DFT results

At the DFT-HSE06 level, Ru₄Al₃Ge (P4/mmm) shows an atomic volume of 13.2 Å3/atom.

At the DFT-PBEsol level, IrC₂ (Immm) (at the lattice parameters of IrB₂) shows an electronic density of states near the Fermi level (within about 0.4 eV) of 0.494 states/eV per atom and a highest zone-center phonon frequency of the computed cell of 1013 cm^-1.

According to r2SCAN+D3(BJ)-ATM, Au₃Tl₂InO₆ (C2/m) has a heat of formation of -0.73 eV atom⁻¹.

At the DFT-PBEsol level, CaCoPtO₆ (P312) shows a heat of formation of -1.23 eV atom⁻¹.